crystal; symmetry; system; method; result
ZnMg14O15; I4/m; -; r2SCAN; compression modulus 168 GPa
IrLaC2 (110); P41; -; r2SCAN; E_vac − EF 3.0 eV
NaLaTi2O6; Pmc21; (100) surface; r2SCAN; surface energy 1.0 J/m²
Na2KGe3S6; P-1; -; HSE06; magnetic moment 0.0 μB per atom
AlInAu2Th; P4/nmm; -; r2SCAN; "shear modulus μ 43 GPa; modulus of elasticity in tension 115 GPa"
Al24Ge5TcO48; P2/m; -; r2SCAN; heat of formation -2.9 eV/atom
In3Ir2Rh4SbS4; P2; -; HSE06; heat of formation -0.6 eV/atom
CsRb5Mg5Br2Cl14; I4mm; -; r²SCAN+rVV10; "crystallographic density Dx 3.15 g/cm^3; ΔE vs. competing phases 4 meV/atom; atomisation energy per atom 3.56 eV/atom"
GaSc2Te (10-14); P63/mmc; -; r2SCAN; E_vac − EF 3.8 eV
Al2GeTe; I-42d; -; r²SCAN+rVV10; heat of formation -0.2 eV/atom
CaGeWO6; Pna21; -; r2SCAN; magnetic moment 0.0 μB per atom
Ti2Bi2TlNaO8 (100); P21; against: CdTe; HSE06, as a correction to r²SCAN+rVV10; "ionization energy (HSE06) 4.71 eV; depth of the HSE06 conduction band minimum below the vacuum level 1.50 eV"